First-principles data

| Formula | Symmetry | System | Method | Remark | E_vac − EF [eV] |
|---|---|---|---|---|---|
| rhombohedral Ba-Ir-Ni-Zn compound Ba2IrNiZn6 | R-3m | (11-20) surface plane, 9.9 Å film | r2SCAN+rVV10 | - | 3.33 |
| YScZnIn | F-43m | (110) surface, 5.0 Å film | PBEsol | - | 3.54 |
| hexagonal zirconium niobium aluminum carbide ZrNbAlC | P-6m2 | (11-20) surface plane, 7.9 Å film | PBEsol | - | 3.30 |
| Ru2Co3Ni2 | Cm | (010) surface, 7.1 Å film | HSE06 | doubtful | 4.37 |
| monoclinic Sc-Pt-Sn compound Sc2PtSn | P21/m | (010) surface plane, 8.8 Å film | r2SCAN+SOC | - | 3.81 |
| tetragonal Ti-Pt-In compound Ti2Pt2In | P4/mbm | (100) surface plane, 7.4 Å film | r2SCAN | - | 4.19 |
| tetragonal Zr-Nb compound Zr2Nb | P4/nmm | (100) surface plane, 8.3 Å film | HSE06 | - | 3.19 |
| tetragonal Ir-Pd compound IrPd8 | I4/mmm | (001) surface plane, 5.8 Å film | PBEsol | - | 5.25 |